{"formula": "(110)-oriented Cs2GeSe4 surface", "sg": "C2/m", "case": "terminated by Cs over Se", "xc": "r2SCAN+rVV10", "Cs surface-atom displacement along the outward normal, referenced to the slab center [angstrom]": -0.25}
{"formula": "(001)-oriented zirconium monosulfide surface", "sg": "P4/nmm", "case": "terminated by S over Zr", "xc": "r2SCAN", "S surface-atom displacement along the outward normal, referenced to the slab center [angstrom]": 0.04}